{"compound": "NbMoWSe6", "space_group": "Cm", "method": "DFT (r2SCAN)", "remark": "doubtful: it includes the strain energy of another functional's geometry", "energy of mixing from NbMo2Se6 and NbW2Se6 in the Cm structure [meV/atom]": -1.036}